Calculated properties

the gas-phase reaction Sn(SiH3)Cl3 → SnCl3 + SiH3 was studied in r2SCAN-D4//PBE0-D3(BJ), where its bond dissociation enthalpy at 298 K equals 244.7 kJ mol⁻¹.
A Si atom (bonded to O and 3 C) of intact adsorbed SiMe3(OMe) on amorphous Al2O3 with 7.2 OH per nm² (coverage 0.90 per nm²) was studied in HSE06 ΔSCF on r2SCAN+rVV10 geometries (remark: its lab check passed, but had no case like this; one small patch, and a learned potential made the glass; the surface is metastable, as it has a lower form), where its silicon 2p3/2 ionisation energy referred to the adsorbate-free surface's vacuum level after calibration against a single measured line equals 106.85 eV.
An O atom (bonded to 1 In and 3 Zn; 3.83 Å from the defect) at an O vacancy (charge 0; the missing O was bonded to 3 In and 1 Zn; nearest metals In at 2.0 Å, In at 2.0 Å, In at 2.7 Å, Zn at 2.7 Å and Zn at 2.9 Å) in amorphous In-Zn oxide (In:Zn = 1:3) was studied in LAK on r2SCAN geometries (remark: such values missed their lab check; a learned potential made the glass; it may ionize in a larger cell), where its ¹⁷O quadrupolar coupling constant C_Q equals -2.66 MHz.
Within DD-PBE0 on HSE06 geometries, the complex formed by a nitrogen atom occupying an oxygen lattice site and a tin atom occupying a silicon lattice site in quartz (SiO$_{2}$) [P3$_{2}$21, #154] (charge 0, spin 1/2, about C1 symmetry, nucleus: O with 2 Si at 1.62 Å, 2.79 Å from the atom with the most spin) is found to have a ¹⁷O Fermi contact term of 0.98 MHz, a ¹⁷O anisotropic HFCC A$_{aniso}$ (A∥ = A$_{iso}$ + 2A_aniso) of -1.26 MHz, a ¹⁷O quadrupolar coupling constant C$_{Q}$ of -5.25 MHz and a Voronoi atomic spin population ρ of 0.005 electrons.
Within r2SCAN-D4//ωB97X-D3(BJ), the gas-phase dissociation InEtCl2 → InEtCl + Cl (remark: not checked against measurements) is found to have a D_0 of 3.82 eV.
the gas-phase reaction Ta((CH3)3CN)(N(CH3)2)3 → Ta((CH3)3CN)(CH3NCH2)(N(CH3)2) + HN(CH3)2 was studied in PBE0-D3(BJ) (remark: the same calculation in ωB97M-V missed its lab check on main-group barriers; the saddle lies below the separated products), where its activation enthalpy at 298 K (one step) equals 148.8 kJ mol⁻¹ and its one-step entropy of activation (298 K, 1 bar) equals -4 J/(mol K).
Within transition-state theory on r2SCAN+rVV10, a single Ru adatom on Cu(111) under 3% of biaxial compression (remark: not checked against measurements; only a scale, as the barrier is under 3 kT) is found to have a hopping rate per path in the easiest direction at 25 °C of 9.4e+11 s⁻¹, a hopping rate per path in the easiest direction at 100 °C of 1e+12 s⁻¹, a hopping rate per path in the easiest direction at 250 °C of 1.2e+12 s⁻¹ and a hopping rate per path in the easiest direction at 400 °C of 1.2e+12 s⁻¹.
Within r2SCAN+rVV10, layered hexagonal (held flat) GaN with Sc on 8.33% of the cation sites (stress-free, one quasi-random Ga44Sc4N48 cell) (remark: the same calculation in HSE06 missed its lab check) is found to have a calculated band gap (counting any defect levels) of 2.0 eV.